compound	symmetry	system	theory	computed widest gap near the Fermi level [eV]	computed gap between filled and empty levels [eV]
cubic Au3NbTe4	P-43m	bismuth at the tellurium position, substituted fraction x = 1/16	DFT-PBEsol	0.854	0.000
monoclinic ordered In0.5Ga0.25Al0.25Sb	Pm	neutral vacancy on the indium sublattice (site 3 of 4), cell size N_atoms = 32	DFT-HSE06	0.370	0.000